Relaxed structures from a DFT study of Ni on Si's site at the C core of the Frank partial of vacancy type in SiC (P63mc)

They can include metastable forms and reference structures, such as a clean host or a free molecule. Learned potentials proposed many of the starting structures, and made any amorphous part.

The host after the guest has left (360 C and 360 Si atoms), relaxed in r2SCAN:
720
Lattice="15.9459 -19.0004 0.0069 16.0182 19.0004 0.1043 0 0 12.3107" pbc="T T T"
Si 21.262 -10.874 0.049
Si 19.477 -8.429 0.045
C 10.739 -3.732 0.029
C 5.353 4.935 0.033
C 21.256 -8.989 0.051
C 19.489 -6.543 0.061
Si 15.993 -5.932 0.052
Si 21.244 -5.864 0.066
C 16.047 -4.062 0.083
C 21.262 -3.999 0.083
Si 12.572 -3.353 0.07
Si 17.808 -3.438 0.093
C 17.887 -1.565 0.131
C 12.716 -1.526 0.146
Si 16.147 -0.938 0.134
Si 21.367 -0.913 0.137
C 8.957 2.833 0.11
C 14.29 3.403 0.133
C 19.491 3.422 0.138
Si 10.717 3.726 0.128
Si 21.246 3.991 0.133
Si 16.029 4.054 0.13
C 10.679 5.59 0.101
Si 7.109 5.758 0.07
C 16.008 5.927 0.107
C 21.273 5.851 0.096
Si 12.452 6.365 0.103
Si 17.769 6.572 0.102
C 7.125 7.661 0.063
C 12.468 8.245 0.085
Si 10.66 8.677 0.077
Si 15.993 9.078 0.08
Si 11.004 -0.9 0.173
C 11.012 0.892 0.208
C 16.127 0.927 0.163
Si 14.388 1.543 0.166
Si 19.542 1.552 0.201
C 21.278 0.916 0.287
Si 9.18 0.964 0.268
C 8.014 -3.317 1.334
Si 6.064 0.452 1.301
C 25.257 0.461 1.342
Si 7.985 -5.228 1.426
Si 4.449 -2.277 1.44
C 16.757 -16.746 1.501
C 18.602 -14.18 1.548
C 13.228 -14.039 1.507
Si 15.025 -13.486 1.525
C 15.042 -11.569 1.545
C 9.73 -11.104 1.51
Si 13.286 -10.826 1.532
C 13.273 -8.936 1.544
C 7.948 -8.394 1.488
Si 11.522 -8.157 1.524
C 11.536 -6.278 1.534
C 6.177 -5.668 1.469
C 2.624 -2.895 1.452
Si 24.234 -1.105 1.532
C 4.333 -0.335 1.484
Si 0.742 0.329 1.47
Si 27.181 0.53 1.482
Si 2.632 2.899 1.519
Si 20.383 -13.477 1.579
C 20.394 -11.561 1.586
Si 18.602 -10.982 1.57
C 18.601 -9.087 1.579
C 23.928 -8.747 1.598
Si 16.834 -8.454 1.57
Si 22.123 -8.302 1.594
C 16.855 -6.567 1.588
C 22.125 -6.435 1.603
Si 18.619 -5.935 1.602
Si 13.353 -5.841 1.57
Si 23.872 -5.711 1.595
C 18.659 -4.063 1.626
C 13.417 -3.993 1.608
C 23.851 -3.891 1.591
Si 15.198 -3.423 1.624
Si 20.407 -3.404 1.629
Si 9.831 -3.029 1.558
Si 25.503 -2.978 1.587
C 29.108 -2.937 1.568
C 30.865 -0.306 1.56
C 6.269 2.416 1.573
C 27.359 2.519 1.566
Si 29.179 3.026 1.586
Si 8.009 3.31 1.635
Si 23.874 3.8 1.57
C 8.019 5.219 1.617
C 23.93 5.645 1.582
C 13.367 5.832 1.644
C 18.639 5.932 1.644
Si 25.751 6 1.598
Si 9.77 6.091 1.634
Si 15.122 6.532 1.642
Si 20.414 6.51 1.632
C 9.797 7.976 1.619
Si 7.983 8.376 1.603
C 15.123 8.419 1.623
C 20.418 8.393 1.612
Si 23.994 8.719 1.599
Si 13.33 8.936 1.62
Si 18.657 9.081 1.615
C 13.322 10.837 1.601
C 18.647 10.982 1.598
Si 11.514 11.294 1.596
Si 22.209 11.419 1.592
Si 16.862 11.635 1.598
C 11.5 13.21 1.585
C 16.846 13.557 1.581
Si 13.22 14.085 1.578
Si 18.644 14.181 1.576
Si 14.965 16.753 1.563
C 15.291 -1.557 1.669
C 20.502 -1.543 1.669
C 9.954 -1.195 1.737
Si 13.562 -0.925 1.683
Si 18.743 -0.937 1.673
C 13.555 0.918 1.705
C 18.699 0.928 1.728
Si 11.805 1.486 1.736
Si 16.962 1.561 1.701
C 11.668 3.304 1.671
C 16.895 3.437 1.671
C 22.089 3.36 1.677
Si 13.402 3.979 1.667
Si 18.64 4.056 1.672
C 8.733 -0.082 1.909
Si 22.168 1.515 1.865
C 7.253 -0.54 2.395
Si 7.175 -2.487 2.815
Si 24.476 1.275 2.827
C 14.028 -16.691 3.021
Si 15.856 -16.092 3.042
Si 12.378 -13.299 3.047
Si 8.852 -7.854 3.023
C 8.844 -5.954 2.991
Si 5.323 -4.937 3.002
C 5.348 -2.987 2.966
C 1.66 -0.317 3.01
C 28.05 -0.272 3.048
Si 3.477 0.32 3.013
C 15.904 -14.168 3.065
Si 17.7 -13.543 3.087
C 17.714 -11.627 3.104
C 12.383 -11.387 3.067
Si 15.941 -10.966 3.09
Si 21.262 -10.873 3.131
Si 10.637 -10.574 3.051
C 15.941 -9.073 3.102
C 21.257 -8.989 3.13
C 10.605 -8.685 3.056
Si 14.185 -8.371 3.089
Si 19.477 -8.429 3.123
Si 24.803 -8.042 3.137
C 14.211 -6.495 3.106
C 19.49 -6.543 3.139
C 24.805 -6.171 3.133
Si 15.994 -5.932 3.128
Si 21.244 -5.864 3.144
Si 10.674 -5.582 3.066
Si 26.526 -5.271 3.13
C 10.725 -3.717 3.101
Si 12.564 -3.347 3.145
Si 22.999 -3.317 3.128
C 26.497 -3.342 3.124
Si 28.158 -2.337 3.102
C 23.163 -1.42 3.102
Si 29.943 0.355 3.093
C 3.547 2.261 3.056
Si 5.354 2.984 3.095
C 24.693 3.092 3.089
Si 26.539 3.323 3.113
C 5.354 4.922 3.117
C 26.598 5.244 3.134
Si 7.107 5.754 3.149
Si 23.072 6.328 3.131
C 7.125 7.659 3.142
C 23.076 8.201 3.135
Si 21.323 8.959 3.146
C 10.666 10.559 3.137
C 21.309 10.851 3.134
C 15.978 10.981 3.14
Si 14.178 11.55 3.136
Si 19.544 11.593 3.135
C 14.151 13.491 3.12
C 19.536 13.515 3.117
Si 15.932 14.188 3.118
C 15.899 16.116 3.104
Si 17.719 16.756 3.102
C 16.048 -4.062 3.157
C 21.263 -3.999 3.161
Si 17.809 -3.438 3.169
C 17.887 -1.565 3.205
C 12.701 -1.519 3.22
Si 16.148 -0.938 3.206
Si 21.367 -0.913 3.214
C 16.127 0.928 3.235
Si 14.388 1.545 3.236
C 8.971 2.854 3.184
C 14.291 3.404 3.208
C 19.491 3.422 3.215
Si 10.724 3.734 3.202
Si 21.246 3.991 3.211
Si 16.03 4.054 3.206
C 10.683 5.594 3.177
C 16.008 5.928 3.184
C 21.273 5.851 3.173
Si 12.454 6.368 3.18
Si 17.769 6.572 3.179
C 12.469 8.247 3.163
C 17.77 8.465 3.158
Si 10.661 8.677 3.155
Si 15.993 9.078 3.158
Si 10.985 -0.887 3.255
C 11.027 0.903 3.303
Si 19.542 1.552 3.277
C 21.278 0.916 3.364
Si 9.205 1.005 3.376
Si 6.296 0.273 4.3
C 8.008 -3.313 4.427
C 25.256 0.462 4.421
C 6.174 -5.669 4.546
Si 7.982 -5.223 4.508
C 2.632 -2.895 4.533
Si 4.463 -2.296 4.512
C 4.46 -0.341 4.487
Si 0.759 0.328 4.55
C 16.763 -16.746 4.582
C 18.604 -14.185 4.627
C 13.227 -14.038 4.585
Si 15.024 -13.486 4.604
C 15.041 -11.569 4.623
C 9.73 -11.103 4.587
Si 18.604 -10.985 4.649
Si 13.286 -10.826 4.61
C 13.272 -8.936 4.62
Si 16.835 -8.455 4.647
C 7.948 -8.392 4.561
Si 11.522 -8.157 4.599
C 11.536 -6.278 4.604
Si 13.354 -5.841 4.643
Si 9.831 -3.029 4.641
C 29.11 -2.936 4.646
Si 24.234 -1.105 4.61
C 30.874 -0.306 4.641
Si 27.18 0.53 4.562
C 6.323 2.315 4.59
C 27.358 2.52 4.645
Si 2.639 2.894 4.593
Si 23.874 3.799 4.648
Si 14.97 16.755 4.643
Si 20.389 -13.489 4.657
C 20.396 -11.569 4.667
C 18.602 -9.089 4.657
C 23.929 -8.748 4.676
Si 22.124 -8.302 4.672
C 16.855 -6.568 4.665
C 22.125 -6.435 4.681
Si 18.62 -5.936 4.679
Si 23.872 -5.711 4.673
C 18.659 -4.064 4.702
C 13.42 -3.993 4.677
C 23.851 -3.891 4.669
Si 15.201 -3.423 4.698
Si 20.407 -3.404 4.706
Si 25.503 -2.978 4.665
C 15.298 -1.558 4.739
C 20.502 -1.543 4.745
Si 18.744 -0.937 4.748
Si 29.179 3.027 4.666
Si 8.027 3.303 4.703
C 11.675 3.31 4.748
C 16.894 3.438 4.748
Si 13.408 3.983 4.744
Si 18.64 4.056 4.749
C 8.023 5.214 4.695
C 23.93 5.645 4.659
C 13.369 5.835 4.722
C 18.639 5.933 4.721
Si 25.751 6.001 4.675
Si 9.774 6.091 4.711
Si 15.124 6.534 4.72
Si 20.414 6.51 4.709
C 9.797 7.975 4.696
Si 7.983 8.374 4.681
C 15.125 8.421 4.701
C 20.418 8.393 4.689
Si 23.994 8.72 4.674
Si 13.331 8.937 4.698
Si 18.657 9.081 4.693
C 13.323 10.838 4.679
C 18.647 10.98 4.677
Si 11.514 11.295 4.674
Si 22.209 11.419 4.67
Si 16.863 11.635 4.676
C 11.5 13.21 4.663
C 16.847 13.558 4.659
Si 13.221 14.086 4.657
Si 18.647 14.179 4.655
C 9.97 -1.198 4.83
Si 13.572 -0.924 4.751
C 13.574 0.919 4.781
C 18.7 0.928 4.803
Si 11.833 1.495 4.813
Si 16.963 1.561 4.775
C 22.089 3.36 4.755
Si 22.167 1.515 4.943
C 8.767 -0.107 5.046
C 7.314 -0.581 5.568
Si 7.206 -2.517 5.949
Si 24.475 1.275 5.905
C 14.031 -16.691 6.099
Si 15.861 -16.093 6.119
C 15.905 -14.168 6.142
Si 12.377 -13.299 6.125
C 12.383 -11.388 6.144
Si 10.637 -10.576 6.128
C 10.607 -8.688 6.131
Si 8.855 -7.861 6.097
C 8.851 -5.969 6.061
Si 10.68 -5.592 6.139
Si 5.328 -4.941 6.084
C 5.362 -2.992 6.052
C 1.716 -0.318 6.074
C 28.053 -0.271 6.126
Si 3.563 0.318 6.065
C 3.575 2.249 6.123
Si 5.389 2.923 6.145
Si 17.703 -13.547 6.163
C 17.715 -11.63 6.181
Si 15.941 -10.967 6.168
Si 21.264 -10.877 6.207
C 15.942 -9.074 6.179
C 21.258 -8.991 6.208
Si 14.186 -8.371 6.165
Si 19.478 -8.43 6.201
Si 24.803 -8.042 6.215
C 14.211 -6.496 6.181
C 19.49 -6.544 6.216
C 24.806 -6.171 6.211
Si 15.994 -5.933 6.204
Si 21.244 -5.864 6.222
Si 26.527 -5.271 6.208
C 16.049 -4.063 6.232
C 21.262 -3.998 6.238
C 10.742 -3.733 6.17
Si 12.577 -3.353 6.217
Si 17.81 -3.438 6.245
Si 22.998 -3.316 6.206
C 26.498 -3.341 6.202
Si 28.16 -2.335 6.18
C 23.162 -1.42 6.18
Si 29.95 0.356 6.171
C 24.693 3.092 6.167
Si 26.538 3.324 6.191
C 5.374 4.882 6.18
C 26.597 5.245 6.212
Si 7.113 5.746 6.224
Si 23.072 6.328 6.208
C 7.126 7.654 6.219
C 12.469 8.248 6.24
C 23.076 8.201 6.211
C 17.77 8.466 6.236
Si 10.661 8.677 6.233
Si 21.323 8.958 6.223
Si 15.994 9.079 6.236
C 10.667 10.559 6.215
C 21.31 10.849 6.212
C 15.979 10.983 6.219
Si 14.179 11.551 6.214
Si 19.546 11.593 6.213
C 14.153 13.493 6.198
C 19.54 13.514 6.196
Si 15.936 14.19 6.197
C 15.908 16.12 6.182
Si 17.736 16.756 6.181
C 17.891 -1.566 6.281
C 12.735 -1.527 6.29
Si 11.033 -0.893 6.323
Si 16.153 -0.939 6.281
Si 21.366 -0.913 6.292
C 16.135 0.927 6.312
Si 14.4 1.545 6.313
C 8.985 2.851 6.264
C 14.293 3.405 6.287
C 19.49 3.422 6.293
Si 10.735 3.738 6.281
Si 21.246 3.991 6.289
Si 16.032 4.055 6.284
C 10.686 5.596 6.256
C 16.009 5.928 6.262
C 21.273 5.851 6.251
Si 12.457 6.369 6.257
Si 17.77 6.573 6.257
C 11.07 0.901 6.375
C 21.276 0.916 6.442
Si 19.54 1.551 6.355
Si 9.265 1.015 6.463
C 8.046 -3.372 7.515
Si 6.337 0.276 7.456
C 25.256 0.462 7.498
C 7.95 -8.398 7.638
C 6.182 -5.674 7.626
Si 8 -5.252 7.587
C 2.645 -2.89 7.614
Si 4.487 -2.297 7.599
C 4.507 -0.342 7.586
Si 0.79 0.329 7.619
Si 27.18 0.53 7.638
C 16.776 -16.747 7.654
C 18.611 -14.192 7.699
C 13.227 -14.038 7.662
Si 15.025 -13.486 7.68
Si 20.4 -13.508 7.725
C 15.041 -11.569 7.7
C 20.4 -11.58 7.737
C 9.731 -11.104 7.664
Si 18.607 -10.99 7.724
Si 13.287 -10.827 7.687
C 18.603 -9.092 7.734
C 13.275 -8.938 7.698
Si 16.835 -8.456 7.725
Si 22.124 -8.302 7.749
Si 11.524 -8.161 7.676
C 16.855 -6.568 7.743
C 11.541 -6.284 7.68
Si 13.357 -5.845 7.72
C 23.851 -3.891 7.746
Si 9.862 -3.062 7.712
Si 25.503 -2.977 7.743
C 29.114 -2.934 7.723
Si 24.233 -1.104 7.687
C 30.891 -0.304 7.712
C 6.343 2.303 7.687
C 27.359 2.52 7.722
Si 2.656 2.886 7.666
Si 29.179 3.027 7.742
Si 23.873 3.8 7.726
C 23.929 5.645 7.737
Si 22.21 11.416 7.749
C 11.502 13.211 7.74
C 16.852 13.561 7.738
Si 13.223 14.087 7.734
Si 18.653 14.183 7.734
Si 14.976 16.757 7.719
C 23.929 -8.749 7.753
C 22.125 -6.435 7.758
Si 18.619 -5.936 7.757
Si 23.872 -5.711 7.75
C 18.658 -4.064 7.78
C 13.426 -3.997 7.754
Si 15.205 -3.425 7.775
Si 20.406 -3.404 7.785
C 15.31 -1.561 7.817
C 20.501 -1.544 7.824
Si 13.589 -0.928 7.828
Si 18.743 -0.938 7.828
Si 8.034 3.302 7.785
C 11.68 3.311 7.828
C 16.894 3.437 7.827
C 22.088 3.36 7.833
Si 13.411 3.985 7.823
Si 18.64 4.056 7.828
C 8.026 5.211 7.773
C 13.371 5.836 7.8
C 18.639 5.932 7.8
Si 25.751 6 7.753
Si 9.775 6.09 7.789
Si 15.125 6.534 7.798
Si 20.414 6.51 7.787
C 9.798 7.975 7.774
Si 7.983 8.373 7.758
C 15.125 8.421 7.779
C 20.419 8.393 7.767
Si 23.994 8.717 7.751
Si 13.331 8.938 7.776
Si 18.658 9.082 7.772
C 13.323 10.838 7.757
C 18.648 10.982 7.756
Si 11.515 11.295 7.752
Si 16.865 11.637 7.754
C 10.056 -1.234 7.881
C 13.592 0.917 7.858
C 18.699 0.927 7.883
Si 11.859 1.498 7.888
Si 16.962 1.56 7.856
Si 22.166 1.515 8.021
C 8.849 -0.213 8.06
C 7.521 -0.744 8.42
Si 7.257 -2.525 9.023
Si 24.475 1.275 8.982
C 8.863 -5.992 9.14
C 5.388 -2.971 9.137
C 14.033 -16.69 9.173
Si 15.864 -16.093 9.191
C 15.907 -14.169 9.216
Si 17.705 -13.548 9.236
Si 12.378 -13.3 9.202
C 12.385 -11.389 9.222
Si 15.942 -10.968 9.244
Si 10.64 -10.579 9.207
C 10.612 -8.693 9.21
Si 14.185 -8.372 9.244
Si 8.86 -7.874 9.175
Si 10.687 -5.604 9.219
Si 5.341 -4.931 9.163
C 10.757 -3.749 9.25
C 1.724 -0.315 9.153
C 28.054 -0.271 9.199
Si 3.581 0.325 9.165
Si 29.952 0.357 9.241
C 3.581 2.252 9.205
Si 5.393 2.922 9.24
C 24.693 3.092 9.244
C 17.716 -11.631 9.256
Si 21.264 -10.877 9.28
C 15.942 -9.074 9.257
C 21.257 -8.991 9.283
Si 19.478 -8.431 9.278
Si 24.803 -8.042 9.292
C 14.21 -6.496 9.261
C 19.489 -6.544 9.294
C 24.806 -6.171 9.288
Si 15.993 -5.933 9.283
Si 21.243 -5.864 9.299
Si 26.527 -5.271 9.285
C 16.047 -4.063 9.313
C 21.261 -3.998 9.316
Si 12.586 -3.359 9.296
Si 17.808 -3.439 9.325
Si 22.998 -3.316 9.284
C 26.498 -3.341 9.279
Si 28.16 -2.335 9.256
C 23.162 -1.42 9.258
C 8.977 2.84 9.345
Si 26.538 3.323 9.268
C 5.374 4.884 9.258
C 26.597 5.244 9.29
C 10.684 5.593 9.334
Si 7.112 5.747 9.301
C 16.009 5.928 9.34
C 21.273 5.851 9.329
Si 23.072 6.328 9.286
Si 12.456 6.368 9.336
Si 17.77 6.572 9.335
C 7.127 7.654 9.296
C 12.469 8.247 9.318
C 23.077 8.201 9.29
C 17.77 8.466 9.314
Si 10.661 8.677 9.311
Si 21.324 8.957 9.301
Si 15.994 9.079 9.314
C 10.667 10.559 9.292
C 21.31 10.847 9.29
C 15.979 10.983 9.296
Si 14.179 11.551 9.292
Si 19.549 11.596 9.291
C 14.154 13.494 9.276
C 19.548 13.521 9.275
Si 15.937 14.192 9.274
C 15.909 16.122 9.259
Si 17.738 16.759 9.257
C 17.889 -1.566 9.362
C 12.756 -1.535 9.368
Si 11.062 -0.901 9.394
Si 16.15 -0.94 9.365
Si 21.365 -0.913 9.37
C 11.08 0.896 9.429
C 16.132 0.926 9.396
Si 14.396 1.542 9.399
Si 19.54 1.551 9.434
C 14.292 3.403 9.368
C 19.49 3.422 9.371
Si 10.732 3.734 9.36
Si 21.246 3.991 9.367
Si 16.031 4.054 9.363
C 21.276 0.916 9.52
Si 9.275 1.002 9.507
C 8.07 -3.427 10.568
C 25.257 0.461 10.574
C 16.769 -16.746 10.728
C 13.229 -14.039 10.739
C 9.731 -11.105 10.743
C 7.952 -8.397 10.72
C 6.184 -5.678 10.704
Si 8.01 -5.283 10.662
C 2.638 -2.886 10.691
Si 4.475 -2.275 10.677
C 4.429 -0.323 10.736
Si 0.766 0.33 10.688
Si 27.181 0.53 10.714
Si 2.647 2.893 10.743
C 18.607 -14.186 10.775
Si 15.026 -13.486 10.757
Si 20.392 -13.491 10.796
C 15.042 -11.57 10.778
C 20.397 -11.57 10.811
Si 18.604 -10.986 10.8
Si 13.287 -10.827 10.765
C 18.602 -9.09 10.811
C 13.274 -8.938 10.777
C 23.929 -8.748 10.83
Si 16.834 -8.455 10.803
Si 22.123 -8.303 10.826
Si 11.523 -8.162 10.757
C 16.854 -6.567 10.822
C 22.125 -6.436 10.836
C 11.54 -6.284 10.767
Si 18.619 -5.936 10.835
Si 13.355 -5.844 10.802
Si 23.872 -5.711 10.827
C 13.422 -3.996 10.841
C 23.851 -3.891 10.823
Si 9.87 -3.066 10.781
Si 25.503 -2.978 10.82
C 29.111 -2.935 10.8
Si 24.234 -1.105 10.765
C 30.878 -0.305 10.784
C 6.306 2.38 10.813
C 27.36 2.52 10.798
Si 29.18 3.026 10.818
Si 23.874 3.8 10.803
C 23.93 5.645 10.815
Si 25.751 6 10.831
Si 7.983 8.375 10.835
C 20.419 8.393 10.845
Si 23.995 8.717 10.831
Si 18.658 9.082 10.849
C 13.322 10.837 10.834
C 18.649 10.983 10.833
Si 11.514 11.295 10.829
Si 22.209 11.414 10.826
Si 16.865 11.637 10.831
C 11.501 13.21 10.817
C 16.851 13.561 10.815
Si 13.221 14.086 10.811
Si 18.652 14.187 10.81
Si 14.97 16.755 10.793
C 18.658 -4.063 10.859
Si 15.202 -3.425 10.858
Si 20.406 -3.404 10.863
C 15.302 -1.56 10.903
C 20.501 -1.544 10.903
C 10.052 -1.231 10.932
Si 13.576 -0.929 10.918
Si 18.742 -0.938 10.907
C 13.57 0.915 10.944
Si 16.962 1.56 10.937
Si 8.023 3.308 10.873
C 11.67 3.304 10.909
C 16.894 3.437 10.905
C 22.089 3.36 10.91
Si 13.405 3.98 10.903
Si 18.64 4.056 10.906
C 8.023 5.215 10.851
C 13.367 5.832 10.878
C 18.639 5.932 10.877
Si 9.772 6.09 10.868
Si 15.123 6.533 10.875
Si 20.414 6.51 10.865
C 9.797 7.975 10.852
C 15.124 8.42 10.856
Si 13.33 8.937 10.853
C 8.846 -0.175 11.017
C 18.699 0.927 10.963
Si 11.826 1.488 10.973
C 7.49 -0.755 11.061
Si 22.167 1.515 11.098
Si 6.121 0.462 11.227
Si 7.238 -2.54 11.979
Si 24.476 1.275 12.059
C 8.855 -5.979 12.232
Si 5.335 -4.931 12.235
C 5.377 -2.963 12.198
C 1.65 -0.317 12.236
C 14.03 -16.691 12.25
Si 15.86 -16.093 12.27
C 15.906 -14.168 12.295
Si 17.703 -13.544 12.315
Si 12.378 -13.3 12.28
C 17.716 -11.628 12.334
C 12.384 -11.389 12.3
Si 15.942 -10.967 12.322
Si 10.639 -10.577 12.285
C 15.941 -9.074 12.335
C 10.609 -8.69 12.291
Si 14.185 -8.371 12.323
Si 8.857 -7.867 12.261
C 14.21 -6.495 12.342
Si 10.68 -5.593 12.303
Si 28.158 -2.336 12.333
C 23.162 -1.42 12.335
C 28.052 -0.272 12.277
Si 3.456 0.32 12.255
Si 29.947 0.356 12.32
C 3.55 2.265 12.29
Si 5.352 3.013 12.335
C 24.693 3.092 12.322
Si 26.539 3.323 12.346
C 15.897 16.116 12.336
Si 17.717 16.755 12.333
Si 24.802 -8.042 12.37
C 24.805 -6.171 12.366
Si 26.526 -5.271 12.363
Si 22.999 -3.317 12.361
C 26.497 -3.342 12.356
C 26.598 5.244 12.368
Si 23.072 6.328 12.364
C 23.076 8.201 12.369
C 17.77 8.465 12.391
Si 21.323 8.958 12.38
C 10.666 10.559 12.37
C 21.31 10.848 12.368
C 15.978 10.982 12.373
Si 14.178 11.55 12.369
Si 19.548 11.596 12.368
C 14.151 13.491 12.353
C 19.544 13.521 12.351
Si 15.932 14.188 12.351
